Crystal; Symmetry; Theory; Result
RhPt3Zn; Cmcm, no. 63; r2SCAN meta-GGA; "colour CIELAB (L*) 86; colour CIELAB (a*) 0.00; colour CIELAB (b*) 3; colour CIELAB (C*) 3"
CuIn5Se4S4; P-42m, no. 111; r2SCAN+rVV10; "shear modulus 18.8 GPa; Young's modulus 48.6 GPa; Poisson ratio 0.29; density 4.98 g/cm³; hydrostatic bulk modulus 38.9 GPa; universal anisotropy index 1.3"
V4O5F7; P1; r2SCAN+U; "electron density of states mass 3.7 m_e; effective density of conduction states at 300 K 1.8e+20 per cm³; distance to the next conduction band of its spin 0.42 eV; hole mass 37 m_e; hole density of states mass 22 m_e; effective density of valence states at 300 K 2.6e+21 per cm³"
Ba2Zn2Sn; Cmmm, no. 65; r2SCAN meta-GGA; "wavelength (dip in reflectance) 580 nm; reflectance (dip in reflectance) 42 %"
Na2PaNp2Se6; C2/m, no. 12; r2SCAN+rVV10; "energy above hull 38 meV/atom; cohesive energy 4.88 eV/atom; density 6.45 g/cm³; formation energy with spin-orbit coupling -1.642 eV/atom"
YBiO2I2; P4mm, no. 99; r2SCAN+rVV10; "energy above hull 20 meV/atom; cohesive energy 4.65 eV/atom; density 6.72 g/cm³; formation energy with spin-orbit coupling -1.984 eV/atom"
Hf3Mn2Fe; P4/mmm, no. 123; r2SCAN meta-GGA; "electrons per atom (filled shells, Hf 5d) 3.2; band centre from the Fermi level (filled shells, Hf 5d) -2.18 eV; electrons per atom (filled shells, Mn 3d) 5.7; band centre from the Fermi level (filled shells, Mn 3d) -2.31 eV; electrons per atom (filled shells, Fe 3d) 6.9; band centre from the Fermi level (filled shells, Fe 3d) -1.66 eV"
Ag4Au4Bi; I4/mmm, no. 139; r2SCAN meta-GGA; volume 18.7 Å³/atom